Simulation summary

HSE06 (relaxed in HSE06) + transition-state theory with r2SCAN prefactors predicts that O-vacancy defect in a-InGaZnO4 cooled at 270 K ps⁻¹ (structure 2, 168 atoms per cell) (remark: a learned potential made the glass; not checked against measurements; corrected for the glass's own relaxation) has a log10 diffusion coefficient (cm²/s) of the defect with charge +2 at T = 100 °C of -20.5, a log10 diffusion coefficient (cm²/s) of the defect with charge +2 at T = 200 °C of -15.8, a log10 diffusion coefficient (cm²/s) of the defect with charge +2 at T = 300 °C of -12.9 and a log10 diffusion coefficient (cm²/s) of the defect with charge +2 at T = 400 °C of -11.0.